S on Si's site near the interface of SiO2 on Si0.75Ge0.25(001) strained to Si, 3.9 Å from interface 1 on the Si0.75Ge0.25 side by r²SCAN (remark: one site in one model; shallow levels aren't counted) → q(E_F = E_VBM), Si0.75Ge0.25 1 e, thermodynamically stable charge state at E_F = E_CBM in Si0.75Ge0.25 0.00 e
N on Si's site near the interface of pseudomorphic Si0.75Ge0.25 on Si(001), 0.3 Å into the Si from interface 1 by HISS (remark: one site in one model; shallow levels aren't counted) → q(E_F = E_VBM), Si0.75Ge0.25 1 e, thermodynamically stable charge state at E_F = E_CBM in Si0.75Ge0.25 -1 e